First-principles data

1. reaction MoO2(CH3C(O)CC(CH3)O)(acac)* → MoO2(acac)* + CH3C(O)CC(CH3)O* on Mo(110), acac: acetylacetonate: harmonic transition-state theory on optB88-vdW//rev-vdW-DF2 (remark: the same calculation in rev-vdW-DF2 missed its lab check on barriers; the barrier may be too low, as DFT didn't follow the whole path; the barrier may be far too high, as the path may not begin at the reactant's lowest pose) log10 of the reverse reaction rate per site in s⁻¹ at unit coverages and 300 °C 0.7